Calculated properties

PBE0-D3(BJ) run on the gas-phase reaction GaMe3(SMe2) → GaMe3 + Me2S finished: interatomic distance from gallium to the sulfur atom of the leaving ligand in the reactant = 2.568 Å, total Wiberg-Mayer bond order to the dissociating ligand = 0.43, relaxed force constant of the cleaved bond, before cleavage = 41 N/m, net charge on the dissociating ligand in the undissociated reactant from Bader analysis = 0.11 e, electronic bond dissociation energy without fragment relaxation = 76 kJ mol⁻¹